one additional Ar atom incorporated in an amorphous Ti35Al15N50 matrix, mean across simulation cells, at the energetically most favorable site; DFT-r2SCAN (remark: a most stable site has a host atom moved to another place, and a lower one may have been missed; a learned potential made the glass); dNN of Ar 2.60 Å; number of host atoms coordinating Ar 10.7